DFT results

crystal & case & theory & remark & initial-state Y 3d binding-energy shift from the perfect crystal (one atom 4.8 Å from the defect's centre) [eV] \\
\hline
C-type yttrium sesquioxide & complex formed by a H interstitial and a Ge-on-Y substitution, charge state +2, at the Y site coordinated by 6 O at 2.25–2.33 Å & r²SCAN & such values missed their lab check, which had only other elements & 0.78 \\